DFT results

Formula  Case  Theory  Remark  Result
amorphous In-Zn oxide (In:Zn = 1:2)  In atom (bonded to 6 O; 2.83 Å from the defect) at interstitial H (charge -1; as a hydroxyl; nearest metals Zn at 2.3 Å, Zn at 2.5 Å, In at 2.6 Å, In at 2.6 Å and In at 2.8 Å)  DFT (r2SCAN)  such values missed their lab check, which had only other elements; a learned potential made the glass; it may ionize in a larger cell; metals trap two of the electrons, and in HSE06 such forms are almost never as stable as charge +1; includes a lasting rearrangement of the glass  C_Q(¹¹⁵In) -191 MHz; η (EFG) 0.70
amorphous mixed oxide of indium, gallium and zinc in the atomic proportions 2:1:2  In atom (neighbours O at 2.17, 2.18, 2.18, 2.22, 2.22 and 2.43 Å; nearest metal In at 3.09 Å; 3.34 Å from the defect) at interstitial H (charge +1; as a hydroxyl; nearest metals Ga at 2.4 Å, Zn at 2.4 Å, Ga at 2.9 Å, Zn at 3.0 Å and In at 3.3 Å)  HSE06 on r²SCAN geometries  such values missed their lab check, which had only other elements; a learned potential made the glass; the sign means little, as η is near 1  C_Q(¹¹⁵In) 160 MHz; η (EFG) 0.97
indium gallium oxide (amorphous, 3 In per 1 Ga)  In atom (bonded to 6 O; to 5 O without the defect; 2.80 Å from the defect) at interstitial H (charge -1; as a hydroxyl; nearest metals Ga at 2.3 Å, In at 2.7 Å, In at 2.8 Å, In at 2.9 Å and In at 3.1 Å)  LAK on r²SCAN geometries  such values missed their lab check, which had only other elements; a learned potential made the glass; metals trap two of the electrons, and in HSE06 such forms are almost never as stable as charge +1; includes a lasting rearrangement of the glass  C_Q(¹¹⁵In) 148 MHz
amorphous mixed oxide of indium, gallium and zinc in the atomic proportions 1:2:1  In atom (bonded to 6 O at 2.18 to 2.28 Å), quenched, defect-free, sample ID 6  r²SCAN with semicore states  such values missed their lab check, which had only other elements; a learned potential made the glass  C_Q(¹¹⁵In) 171 MHz
amorphous mixed oxide of indium, gallium and zinc in the atomic proportions 1:3:6  In atom (bonded to 6 O at 2.12 to 2.24 Å), quenched, defect-free, sample ID 5  LAK on r²SCAN geometries  such values missed their lab check, which had only other elements; a learned potential made the glass  C_Q(¹¹⁵In) -96 MHz
indium zinc oxide (amorphous, 5 In per 1 Zn)  In atom (bonded to 6 O at 2.12 to 2.37 Å) (the higher in coupling of 2 such), quenched, defect-free, sample ID 4  LAK on r²SCAN geometries  such values missed their lab check, which had only other elements; a learned potential made the glass  C_Q(¹¹⁵In) 82 MHz
indium gallium oxide (amorphous, 2 In per 1 Ga)  In atom (bonded to 6 O at 2.05 to 2.32 Å), quenched, defect-free, sample ID 6  LAK on r²SCAN geometries  such values missed their lab check, which had only other elements; a learned potential made the glass; the sign means little, as η is near 1  C_Q(¹¹⁵In) 283 MHz
amorphous mixed oxide of indium, gallium and zinc in the atomic proportions 2:3:1  In atom (bonded to 6 O at 2.14 to 2.21 Å), quenched, defect-free, sample ID 7  r²SCAN with semicore states  such values missed their lab check, which had only other elements; a learned potential made the glass  C_Q(¹¹⁵In) 102 MHz
amorphous In-Ga oxide (In:Ga = 1:2)  In atom (bonded to 5 O at 2.08 to 2.21 Å), defect-free, quenched sample 8  r²SCAN with semicore states  such values missed their lab check, which had only other elements; a learned potential made the glass  C_Q(¹¹⁵In) 201 MHz
indium zinc oxide (amorphous, 1 In per 3 Zn)  In atom (bonded to 6 O; to 5 O without the defect; 2.43 Å from the defect) at an O vacancy (charge +2; the missing O was bonded to 2 In and 1 Zn; nearest metals In at 2.4 Å, In at 2.4 Å, Zn at 2.7 Å, Zn at 3.0 Å and Zn at 3.4 Å)  DFT (r2SCAN)  such values missed their lab check, which had only other elements; a learned potential made the glass  C_Q(¹¹⁵In) 217 MHz; η (EFG) 0.87
amorphous In-Ga-Zn oxide (In:Ga:Zn = 5:1:3)  In atom (with a share of the trapped electrons; neighbours O at 2.15, 2.16, 2.35 and 2.35 Å; nearest metal Zn at 2.96 Å; 1.63 Å from the defect) at an O vacancy with one H 3.8 Å away (charge -1; as H on metal; the missing O was bonded to 1 Ga and 2 Zn; the metals nearest to the vacant site are In at 1.6 Å, In at 1.8 Å, Zn at 1.9 Å, Zn at 3.5 Å and In at 3.6 Å)  DFT (r2SCAN)  such values missed their lab check, which had only other elements; a learned potential made the glass; it may ionize in a larger cell; metals trap two of the electrons, and in HSE06 such forms are almost never as stable as charge +1  C_Q(¹¹⁵In) 155 MHz; η (EFG) 0.39
amorphous In-Ga-Zn oxide (In:Ga:Zn = 3:2:1)  In atom (bonded to 6 O; 3.73 Å from the defect) at an O vacancy holding two H (charge 0; as two H on metals; the missing O was bonded to 3 In and 1 Ga; nearest metals In at 2.1 Å, Ga at 2.2 Å, In at 2.4 Å, In at 2.4 Å and Ga at 3.7 Å)  DFT (r2SCAN)  such values missed their lab check, which had only other elements; a learned potential made the glass  C_Q(¹¹⁵In) -228 MHz; η (EFG) 0.41